{"compound": "LiN2Ta", "space_group": "P63/mmc, No. 194", "system": "nonmagnetic calculation", "method": "r²SCAN", "ΔE_f [eV/atom]": -0.91}
{"compound": "ErRhSn", "space_group": "P-62m", "method": "GGA-PBE", "ΔE_f [eV/atom]": -0.89}
{"compound": "MgS4Tb2", "space_group": "Pbam, No. 55", "method": "r²SCAN", "ΔE_f [eV/atom]": -2.16}
{"compound": "BrNi2O4Sr", "space_group": "P21/m, No. 11", "method": "r²SCAN", "ΔE_f [eV/atom]": -1.59}
{"compound": "CdF6Mo", "space_group": "R-3, No. 148", "method": "r2SCAN+U", "ΔE_f [eV/atom]": -2.64}
{"compound": "Li2MnGeO4", "space_group": "Pmn21", "method": "r²SCAN", "ΔE_f [eV/atom]": -2.10}
{"compound": "F8O3Sn2Ta2", "space_group": "P-1, No. 2", "method": "r2SCAN+rVV10", "ΔE_f [eV/atom]": -2.98}
{"compound": "GeMnRh", "space_group": "Ima2, No. 46", "method": "r²SCAN", "ΔE_f [eV/atom]": -0.53}
{"compound": "Hf2LaS6Tl", "space_group": "C2/m, No. 12", "method": "r²SCAN", "ΔE_f [eV/atom]": -1.75}
{"compound": "I2KTl", "space_group": "Cm, No. 8", "method": "r²SCAN", "ΔE_f [eV/atom]": -1.20}
{"compound": "InAl2P3", "space_group": "P61", "method": "HSE06", "ΔE_f [eV/atom]": -0.59}
{"compound": "BPb3Zr5", "space_group": "P63/mcm, No. 193", "method": "GGA-PBEsol", "ΔE_f [eV/atom]": -0.50}
{"compound": "C3Cr3Re2", "space_group": "P-6m2, No. 187", "method": "r²SCAN", "ΔE_f [eV/atom]": 0.14}
{"compound": "CoTcO3", "space_group": "R3", "method": "r²SCAN", "ΔE_f [eV/atom]": -1.41}
{"compound": "HfLuO6Ta", "space_group": "P2/c, No. 13", "method": "r²SCAN", "ΔE_f [eV/atom]": -3.58}
{"compound": "EuF4Sr", "space_group": "P4/mmm, No. 123", "method": "r²SCAN", "ΔE_f [eV/atom]": -4.16}
{"compound": "LiMn3O4", "space_group": "C2/m, No. 12", "method": "r2SCAN+U", "ΔE_f [eV/atom]": -2.04}
{"compound": "Cl6NbRb2V", "space_group": "P-3m1, No. 164", "method": "r2SCAN+U+rVV10", "ΔE_f [eV/atom]": -1.79}
{"compound": "BiF9Xe", "space_group": "P-1, No. 2", "method": "r2SCAN+D4", "ΔE_f [eV/atom]": -1.39}
{"compound": "H6Mn2Th", "space_group": "Imm2, No. 44", "method": "r²SCAN", "ΔE_f [eV/atom]": -0.26}
{"compound": "Ba2O6SrTe", "space_group": "R-3, No. 148", "method": "HSEsol", "ΔE_f [eV/atom]": -2.48}
{"compound": "CuRb2Sb", "space_group": "Cmcm, No. 63", "method": "r²SCAN", "ΔE_f [eV/atom]": -0.39}
{"compound": "NaLuTe2", "space_group": "I41/amd", "method": "r2SCAN+rVV10", "ΔE_f [eV/atom]": -1.43}
{"compound": "Li3MnO4", "space_group": "Pmn21", "method": "r²SCAN", "ΔE_f [eV/atom]": -2.07}